crystal  space group  case  functional  result
hafnium selenide HfSe₂  -  2D sheet, keeping the HfS₂ lattice  DFT (PBE)  nearest-neighbor distance averaged over all atoms 2.663 Å; thickness d from the bottommost to the topmost atom 3.255 Å; average of the 3 shortest interatomic distances from the Se site 2.663 Å
indium scandium aluminum oxide In₂ScAlO₆  Cm  ε = -3% along [100], all other strain components zero  DFT (PBE)  nearest-neighbor distance averaged over all atoms 1.977 Å; shortest bond length from Al to its first coordination sphere 1.803 Å; distance from Al to its farthest first-shell neighbor 2.220 Å
ordered Ga₂.₅Al₀.₅N₂P  Cm  biaxially strained by +2% in the (001) plane, cell otherwise fixed  DFT (PBE)  nearest-neighbor distance averaged over all atoms 2.052 Å; shortest bond length from Ga to its first coordination sphere 1.968 Å; distance from Ga to its farthest first-shell neighbor 2.339 Å
tungsten molybdenum rhenium sulfide WMo₂ReS₈  Pmm2  ε = +2.4% along [010], all other strain components zero  rev-vdW-DF2  nearest-neighbor distance averaged over all atoms 2.405 Å; shortest bond length from W to its first coordination sphere 2.411 Å; distance from W to its farthest first-shell neighbor 2.414 Å
SrGeO2  -  sheet  DFT (PBE)  nearest-neighbor distance averaged over all atoms 2.021 Å; thickness d from the bottommost to the topmost atom 2.619 Å; unit cell dimension a 4.877 Å; lattice parameter b 5.020 Å; average of the 3 shortest interatomic distances from the Sr site 2.494 Å
Ir-Al compound IrAl₂  P4/mmm  biaxially strained by +3% in the (001) plane, cell otherwise fixed  DFT (PBE)  nearest-neighbor distance averaged over all atoms 2.620 Å; shortest bond length from Ir to its first coordination sphere 2.620 Å; distance from Ir to its farthest first-shell neighbor 2.817 Å
orthorhombic FeS₂  -  biaxially strained by +2% in the (001) plane, cell otherwise fixed  DFT-LDA  nearest-neighbor distance averaged over all atoms 2.217 Å; shortest bond length from Fe to its first coordination sphere 2.217 Å; distance from Fe to its farthest first-shell neighbor 2.223 Å
Co-Cu compound CoCu₂  C2/m  keeping the PtCu₂ lattice  DFT (PBE)  nearest-neighbor distance averaged over all atoms 2.531 Å; average of the 12 shortest interatomic distances from the Co site 2.651 Å
Mo2Ti2Si3Ge  Pm  +1% biaxial strain in the (001) plane, other dimensions held  DFT (PBEsol)  nearest-neighbor distance averaged over all atoms 2.573 Å; shortest bond length from Ge to its first coordination sphere 2.604 Å; distance from Ge to its farthest first-shell neighbor 3.073 Å
ordered Hf₀.₂Zr₀.₈N  C2/m  [010], [100] shear strain component = +3%  DFT (PBE)  nearest-neighbor distance averaged over all atoms 2.250 Å; shortest bond length from Hf to its first coordination sphere 2.226 Å; distance from Hf to its farthest first-shell neighbor 2.284 Å
Pd₆Ge₂Si  P6̄  [0001], [112̄0] shear strain component = +1.5%  DFT (PBE)  nearest-neighbor distance averaged over all atoms 2.498 Å; shortest bond length from Pd to its first coordination sphere 2.445 Å; distance from Pd to its farthest first-shell neighbor 3.253 Å
Cd2AsCl  P3m1  +2% uniaxial strain along [0001], other dimensions held  DFT (PBEsol)  nearest-neighbor distance averaged over all atoms 2.610 Å; shortest bond length from Cd to its first coordination sphere 2.542 Å; distance from Cd to its farthest first-shell neighbor 2.786 Å
ordered Sc₀.₂₅In₀.₂₅Ga₀.₅N  Pm  ε = +4.5% along [100], all other strain components zero  DFT (PBE)  nearest-neighbor distance averaged over all atoms 2.034 Å; shortest bond length from Ga to its first coordination sphere 1.976 Å; distance from Ga to its farthest first-shell neighbor 2.068 Å
Pt-Pb compound PtPb₂  I4/mmm  -  PBE+D3(BJ)  nearest-neighbor distance averaged over all atoms 2.961 Å; unit cell dimension a 3.403 Å; lattice constant c 12.51 Å; average of the 4 shortest interatomic distances from the Pb site 2.961 Å
Y₃AlSi₆N₈O₆  Cm  keeping the Y₃ScSi₆N₈O₆ lattice  DFT (PBEsol)  nearest-neighbor distance averaged over all atoms 1.764 Å; average of the 9 shortest interatomic distances from the Al site 2.443 Å
perovskite SrCoO₃  -  biaxially strained by +1% in the (001) plane, cell otherwise fixed  DFT (PBEsol)  nearest-neighbor distance averaged over all atoms 2.057 Å; shortest bond length from Sr to its first coordination sphere 2.687 Å; distance from Sr to its farthest first-shell neighbor 2.700 Å
beta-GaAlO3  C2/m  +3.6% biaxial strain in the (010) plane, other dimensions held  DFT (PBE)  nearest-neighbor distance averaged over all atoms 1.851 Å; shortest bond length from Al to its first coordination sphere 1.791 Å; distance from Al to its farthest first-shell neighbor 1.870 Å
SnPbSSe  -  2D sheet  DFT (PBEsol)  nearest-neighbor distance averaged over all atoms 2.665 Å; thickness d from the bottommost to the topmost atom 2.756 Å; unit cell dimension a 4.197 Å; average of the 3 shortest interatomic distances from the Pb site 2.900 Å
FeCoNi  Amm2  +3% biaxial strain in the (001) plane, other dimensions held  DFT (PBEsol)  nearest-neighbor distance averaged over all atoms 2.480 Å; shortest bond length from Ni to its first coordination sphere 2.471 Å; distance from Ni to its farthest first-shell neighbor 2.539 Å
ZrSiCSn  -  2D sheet, keeping the PbSiCSn lattice  DFT (PBE)  nearest-neighbor distance averaged over all atoms 2.195 Å; thickness d from the bottommost to the topmost atom 4.659 Å; average of the 6 shortest interatomic distances from the Zr site 3.126 Å
BaO  P4/nmm  on the lattice of PbO  r²SCAN+D3(BJ)  nearest-neighbor distance averaged over all atoms 2.384 Å; average of the 4 shortest interatomic distances from the Ba site 2.384 Å
CdSiP2  P3m1  on the lattice of GeSiP2  rVV10  nearest-neighbor distance averaged over all atoms 2.396 Å; average of the 3 shortest interatomic distances from the Cd site 2.694 Å
lithium barium fluoride LiBaF₃  Pm3̄m  [110], [001] shear strain component = +4.5%  DFT (PBEsol)  nearest-neighbor distance averaged over all atoms 2.133 Å; shortest bond length from F to its first coordination sphere 1.978 Å; distance from F to its farthest first-shell neighbor 1.978 Å
PtSSe  -  2D sheet  DFT (r2SCAN)  nearest-neighbor distance averaged over all atoms 2.466 Å; thickness d from the bottommost to the topmost atom 2.909 Å; unit cell dimension a 3.502 Å; average of the 6 shortest interatomic distances from the Pt site 2.493 Å